compound	space group	functional	double refraction	optical index n
TlPSe2S	Immm	r²SCAN, of the electrons alone	0.287	2.643
NaSn4(PO4)3	R3c	r²SCAN, of the electrons alone, at long wavelengths	0.001	1.885